Calculated properties

scandium niobate (ScNbO₄) [P4̄m2] by DFT (LDA) → E_f -3.32 eV/atom
Ga2Al5BN8 [P3m1] by SevenNet-0 (machine-learned potential) → E_f -1.07 eV/atom
Ge₂SeTe [P4/mmm] by rSCAN (remark: doubtful: it includes the strain energy of another functional's geometry) → E_f -0.03 eV/atom
PbK₄CTe [R3m] by PBEsol+D3(BJ) (remark: doubtful: it includes the strain energy of another functional's geometry) → E_f 0.17 eV/atom
SnGeSeTe [P4/mmm] by PET-MAD-S 1.6 (machine-learned potential) → E_f -0.17 eV/atom
AgH₂AlCO₅ [Imma] by MACE-MPA-0 (machine-learned potential) → E_f -1.66 eV/atom
NiCoSi₄ [R3̄m] by DFT (LDA) → E_f -0.58 eV/atom
InNa3S2 [Pmmm] by DFT (r2SCAN) (remark: doubtful) → E_f -0.77 eV/atom
FeSnGe [Ima2], FM by DFT (r2SCAN) (remark: doubtful: it includes the strain energy of another functional's geometry) → E_f 0.17 eV/atom
PbSi₃C₂Ge₂ [P3m1] by DFT (PBE) (remark: doubtful: it includes the strain energy of another functional's geometry) → E_f 0.25 eV/atom
Ga₄S₃Se₃ [P2/m] by r2SCAN+D3(BJ) → E_f -0.62 eV/atom
Na2LiCrO3 [P42/mnm] by PBE+U → E_f -1.83 eV/atom